With r²SCAN + T-matrix and Boltzmann transport, we obtain for Au at the C position (AuC) in 4H-SiC (4H polytype, C(h) site, q = +3, no phonon-carrier scattering, defect concentration 1×10²⁰ cm⁻³) (remark: this method missed its lab check on dopants that give free carriers; the defect's scattering is probably a little low) an in-plane (⊥ c) lattice thermal conductivity at 300 K of 133 W m-1 K-1 and a lattice contribution to the thermal conductivity in the c direction at 300 K of 121 W m-1 K-1.